Calculated properties

SmAsTe [Pnma] by HSE06+D3 (remark: 4f levels left out) -> computed direct band gap 0.55 eV, computed electronic band gap Eg with SOC included 0.38 eV
Bi2Sn4Se7 [C2/m], neutral Bi vacancy, Bi-rich by r2SCAN+rVV10 -> formation energy 0.68 eV